Computed values

With TASK on r2SCAN geometries, we obtain for the F-43m GaAs host with hafnium incorporated at 3.12% of the gallium lattice positions (6.9×10²⁰ cm⁻³) (neutral dopants on a regular lattice, r2SCAN cell of the dopant-free crystal, SOC off) (remark: not checked against measurements) a theoretical Hf d in-gap level position (majority spin, mean) relative to the valence band maximum of 1.64 eV, a theoretical lower band edge of the majority-channel Hf d gap level with respect to the VBM of 1.54 eV, a theoretical upper band edge of the in-gap Hf d level (majority spin) above the VB edge of 1.77 eV, a filling of the majority-spin Hf d level in the gap of 50 % and a share on Hf of the majority-spin Hf d level in the gap of 64 %.